Simulation summary

r²SCAN+rVV10 gives cubic CaPb31Se32 in Pm-3m a calculated density of 8.06 g/cm3, a decomposition energy ΔE_d (compound minus competing phases) of 2 meV per atom and an E_coh of 3.59 eV per atom.

evGW0 from r²SCAN gives rhombohedral Ag3AsSe3 in R3c a lowest direct quasiparticle bandgap at the evGW₀ level of 1.98 eV.